formula; case; method; remark; result
a-InGaZnO (In:Ga:Zn = 2:3:1); "O atom (bonded to 1 In and 2 Ga; to 2 In and 2 Ga without the defect; 3.14 Å from the defect) at an O vacancy holding one H (charge +1; as H on metal; the missing O was bonded to 3 In; nearest metals In at 2.0 Å, In at 2.1 Å, In at 2.4 Å, Ga at 3.1 Å and Zn at 3.3 Å)"; r2SCAN meta-GGA; "such values missed their lab check; a learned potential made the glass"; "¹⁷O quadrupole coupling constant (C_Q) 4.90 MHz; electric field gradient asymmetry parameter 0.47"
amorphous In-Ga-Zn oxide (In:Ga:Zn = 4:1:1); "O atom (bonded to 2 In and 1 Ga; 3.15 Å from the defect) at an O vacancy holding one H (charge +1; as H on metal; the missing O was bonded to 3 In; nearest metals In at 2.1 Å, In at 2.2 Å, In at 2.9 Å, In at 3.7 Å and In at 3.7 Å)"; LAK on r²SCAN geometries; "such values missed their lab check; a learned potential made the glass"; ¹⁷O quadrupole coupling constant (C_Q) 3.64 MHz
amorphous Ga2O3; "O atom (bonded to 3 Ga; to 4 Ga without the defect; 1.97 Å from the defect) at an O vacancy (charge +2; the missing O was bonded to 3 Ga; nearest metals Ga at 1.9 Å, Ga at 1.9 Å, Ga at 2.0 Å, Ga at 3.1 Å and Ga at 3.2 Å)"; LAK on r²SCAN geometries; "such values missed their lab check; a learned potential made the glass; the sign means little, as η is near 1"; ¹⁷O quadrupole coupling constant (C_Q) 2.91 MHz
amorphous InZnO_x (In/Zn = 1/2); O atom (bonded to 3 In and 1 Zn at 2.02 to 2.30 Å), no defects, quench #3; r²SCAN with semicore states; "such values missed their lab check; a learned potential made the glass"; ¹⁷O quadrupole coupling constant (C_Q) 2.98 MHz
amorphous InGaO_x (In/Ga = 2/1); "O atom (bonded to 1 In and 2 Ga; 3.35 Å from the defect) at an O vacancy (charge 0; the missing O was bonded to 2 In and 1 Ga; nearest metals Ga at 1.7 Å, In at 1.9 Å, In at 2.4 Å, In at 3.0 Å and Ga at 3.1 Å)"; r2SCAN meta-GGA; "such values missed their lab check; a learned potential made the glass"; "¹⁷O quadrupole coupling constant (C_Q) 5.00 MHz; electric field gradient asymmetry parameter 0.33"
a-InGaZnO (In:Ga:Zn = 1:4:1); "O atom (bonded to 2 In and 1 Ga; 3.39 Å from the defect) at an O vacancy with one H 3.1 Å away (charge -1; as H on metal; the missing O was bonded to 3 Ga; the metals nearest to the vacant site are Ga at 1.6 Å, Ga at 2.3 Å, Ga at 2.6 Å, Ga at 3.0 Å and Zn at 3.2 Å)"; HSE06 on r²SCAN geometries; "such values missed their lab check; a learned potential made the glass; it may ionize in a larger cell; metals trap two of the electrons, and in HSE06 such forms are almost never as stable as charge +1; includes a lasting rearrangement of the glass"; ¹⁷O quadrupole coupling constant (C_Q) 6.05 MHz
amorphous InGaZnO4 cooled from the melt at 3 K/ps; "O atom (bonded to 2 In and 2 Ga; 3.56 Å from the defect) at an O vacancy (charge +2; the missing O was bonded to 1 In, 1 Ga and 1 Zn; nearest metals In at 2.1 Å, Ga at 2.4 Å, Zn at 2.7 Å, Ga at 3.6 Å and Ga at 3.7 Å)"; r2SCAN meta-GGA; "such values missed their lab check; a learned potential made the glass; includes a lasting rearrangement of the glass"; "¹⁷O quadrupole coupling constant (C_Q) -2.90 MHz; electric field gradient asymmetry parameter 0.53"
amorphous GaZnO_x (Ga/Zn = 1/2); "O atom (bonded to 3 Ga; 3.10 Å from the defect) at interstitial H (charge +1; as a hydroxyl; nearest metals Zn at 2.3 Å, Zn at 2.5 Å, Ga at 2.6 Å, Zn at 2.8 Å and Ga at 2.9 Å)"; LAK on r²SCAN geometries; "such values missed their lab check; a learned potential made the glass; includes a lasting rearrangement of the glass"; ¹⁷O quadrupole coupling constant (C_Q) -3.56 MHz
amorphous In-Zn oxide (In:Zn = 1:5); "O atom (bonded to 2 In and 2 Zn; 3.03 Å from the defect) at an O vacancy (charge +2; the missing O was bonded to 4 Zn; nearest metals Zn at 2.2 Å, Zn at 2.2 Å, Zn at 2.3 Å, Zn at 2.6 Å and In at 2.9 Å)"; HSE06 on r²SCAN geometries; "such values missed their lab check; a learned potential made the glass"; ¹⁷O quadrupole coupling constant (C_Q) -1.28 MHz
amorphous Ga-Zn oxide (Ga:Zn = 1:1); "O atom (bonded to 2 Ga and 1 Zn; 2.97 Å from the defect) at interstitial H (charge -1; as a hydroxyl; nearest metals Ga at 2.3 Å, Zn at 2.4 Å, Zn at 2.6 Å, Zn at 2.7 Å and Zn at 2.9 Å)"; HSE06 on r²SCAN geometries; "such values missed their lab check; a learned potential made the glass; metals trap two of the electrons"; ¹⁷O quadrupole coupling constant (C_Q) 4.97 MHz
amorphous GaZnO_x (Ga/Zn = 5/1); "O atom (of a hydroxyl; neighbours Ga at 1.88 Å (which has 4 O), Ga at 1.91 Å (5 O); H at 0.997 Å; 1.0 Å from the defect) at interstitial H (charge +1; as a hydroxyl; nearest metals Ga at 2.5 Å, Ga at 2.6 Å, Ga at 2.6 Å, Ga at 2.7 Å and Ga at 3.3 Å)"; r2SCAN meta-GGA; "such values missed their lab check; a learned potential made the glass; includes a lasting rearrangement of the glass"; "¹⁷O quadrupole coupling constant (C_Q) 6.52 MHz; electric field gradient asymmetry parameter 0.49"
a-InGaZnO (In:Ga:Zn = 3:2:1); "O atom (bonded to 2 In and 1 Ga; 3.51 Å from the defect) at an O vacancy (charge +2; the missing O was bonded to 2 In, 1 Ga and 1 Zn; nearest metals In at 2.3 Å, In at 2.3 Å, Ga at 2.3 Å, Zn at 2.4 Å and Ga at 3.6 Å)"; r2SCAN meta-GGA; "such values missed their lab check; a learned potential made the glass; includes a lasting rearrangement of the glass"; "¹⁷O quadrupole coupling constant (C_Q) 4.66 MHz; electric field gradient asymmetry parameter 0.17"
a-InGaZnO (In:Ga:Zn = 1:3:6); "O atom (bonded to 1 In and 2 Ga; 3.68 Å from the defect) at interstitial H (charge +1; as a hydroxyl; nearest metals Zn at 2.5 Å, Ga at 2.7 Å, In at 2.8 Å, Zn at 3.0 Å and Zn at 3.1 Å)"; r2SCAN meta-GGA; "such values missed their lab check; a learned potential made the glass"; "¹⁷O quadrupole coupling constant (C_Q) 5.90 MHz; electric field gradient asymmetry parameter 0.30"
a-InGaZnO (In:Ga:Zn = 1:2:1); "O atom (bonded to 3 In and 1 Ga; 2.51 Å from the defect) at an O vacancy with one H 2.3 Å away (charge -1; as H on metal; the missing O was bonded to 1 In, 2 Ga and 1 Zn; the metals nearest to the vacant site are Ga at 1.6 Å, In at 1.7 Å, Ga at 2.5 Å, Zn at 2.6 Å and In at 3.7 Å)"; r2SCAN meta-GGA; "such values missed their lab check; a learned potential made the glass; metals trap two of the electrons, and in HSE06 such forms are almost never as stable as charge +1"; "¹⁷O quadrupole coupling constant (C_Q) 3.19 MHz; electric field gradient asymmetry parameter 0.30"
amorphous In-Ga-Zn oxide (In:Ga:Zn = 1:3:2); "O atom (bonded to 2 Ga and 1 Zn; 3.45 Å from the defect) at an O vacancy holding one H (charge -1; as H on metal; the missing O was bonded to 2 Ga and 1 Zn; nearest metals Ga at 1.5 Å, Ga at 1.7 Å, Zn at 2.3 Å, Ga at 3.2 Å and Ga at 3.3 Å)"; LAK on r²SCAN geometries; "such values missed their lab check; a learned potential made the glass; metals trap two of the electrons, and in HSE06 such forms are almost never as stable as charge +1"; ¹⁷O quadrupole coupling constant (C_Q) 3.88 MHz
amorphous In-Zn oxide (In:Zn = 2:1); "O atom (bonded to 3 In and 1 Zn; 3.29 Å from the defect) at an O vacancy holding two H (charge +2; as one H on metal and a hydroxyl; the missing O was bonded to 4 In; nearest metals In at 1.9 Å, In at 2.0 Å, In at 2.4 Å, In at 2.6 Å and In at 3.3 Å)"; HSE06 on r²SCAN geometries; "such values missed their lab check; a learned potential made the glass; includes a lasting rearrangement of the glass"; ¹⁷O quadrupole coupling constant (C_Q) 3.08 MHz
amorphous Ga-Zn oxide (Ga:Zn = 1:5); O atom (bonded to 1 Ga and 2 Zn at 1.82 to 1.96 Å) (the higher in coupling of 2 such), defect-free, quenched sample 7; LAK on r²SCAN geometries; "such values missed their lab check; a learned potential made the glass"; ¹⁷O quadrupole coupling constant (C_Q) 4.94 MHz
amorphous In-Ga-Zn oxide (In:Ga:Zn = 2:1:3); O atom (bonded to 4 Zn at 1.96 to 2.02 Å), defect-free, quenched sample 4; LAK on r²SCAN geometries; "such values missed their lab check; a learned potential made the glass"; ¹⁷O quadrupole coupling constant (C_Q) -2.49 MHz
amorphous In-Ga oxide (In:Ga = 1:5); "O atom (bonded to 1 In and 2 Ga; 2.87 Å from the defect) at an O vacancy (charge 0; the missing O was bonded to 3 Ga; nearest metals Ga at 1.5 Å, Ga at 1.6 Å, Ga at 2.3 Å, In at 3.5 Å and Ga at 3.7 Å)"; LAK on r²SCAN geometries; "such values missed their lab check; a learned potential made the glass"; ¹⁷O quadrupole coupling constant (C_Q) 5.11 MHz
amorphous InZnO_x (In/Zn = 1/1); O atom (bonded to 1 In and 3 Zn at 1.97 to 2.23 Å), no defects, quench #5; r²SCAN with semicore states; "such values missed their lab check; a learned potential made the glass"; ¹⁷O quadrupole coupling constant (C_Q) -1.77 MHz
a-InGaZnO (In:Ga:Zn = 3:1:1); "O atom (bonded to 4 In; 3.92 Å from the defect) at an O vacancy holding two H (charge +2; as one H on metal and a hydroxyl; the missing O was bonded to 2 In and 1 Ga; nearest metals Ga at 1.7 Å, In at 2.3 Å, In at 2.9 Å, In at 3.3 Å and Zn at 3.4 Å)"; r2SCAN meta-GGA; "such values missed their lab check; a learned potential made the glass; includes a lasting rearrangement of the glass"; "¹⁷O quadrupole coupling constant (C_Q) -1.86 MHz; electric field gradient asymmetry parameter 0.49"
amorphous InGaO_x (In/Ga = 1/1); "O atom (bonded to 1 In and 2 Ga; 2.56 Å from the defect) at an O vacancy with one H 4.3 Å away (charge -1; as H on metal; the missing O was bonded to 1 In and 2 Ga; the metals nearest to the vacant site are Ga at 1.6 Å, Ga at 1.7 Å, In at 1.8 Å, Ga at 2.7 Å and Ga at 4.2 Å)"; r2SCAN meta-GGA; "such values missed their lab check; a learned potential made the glass; metals trap two of the electrons, and in HSE06 such forms are almost never as stable as charge +1"; "¹⁷O quadrupole coupling constant (C_Q) 6.18 MHz; electric field gradient asymmetry parameter 0.15"
a-InGaZnO (In:Ga:Zn = 5:1:6); "O atom (bonded to 1 In and 3 Zn; 3.03 Å from the defect) at an O vacancy holding one H (charge -1; as H on metal; the missing O was bonded to 4 Zn; nearest metals Zn at 1.8 Å, Zn at 1.9 Å, Zn at 2.1 Å, Zn at 2.1 Å and Ga at 3.5 Å)"; LAK on r²SCAN geometries; "such values missed their lab check; a learned potential made the glass; it may ionize in a larger cell; metals trap two of the electrons, and in HSE06 such forms are almost never as stable as charge +1"; ¹⁷O quadrupole coupling constant (C_Q) 1.91 MHz
amorphous In-Ga-Zn oxide (In:Ga:Zn = 10:1:1); O atom (bonded to 3 In at 2.07 to 2.19 Å), defect-free, quenched sample 5; r²SCAN with semicore states; "such values missed their lab check; a learned potential made the glass"; ¹⁷O quadrupole coupling constant (C_Q) 5.12 MHz